First-principles data

formula; symmetry; theory; bulk modulus K [GPa]
Ca3Mn2O7; I4/mmm; r²SCAN; 173
Sr₃Ga₃Ge₂NbO₁₄; P321, #150; r²SCAN; 101
WTaO₅; C2/c, #15; r2SCAN+U; 226
AlSbO4; Pbcn; r²SCAN; 238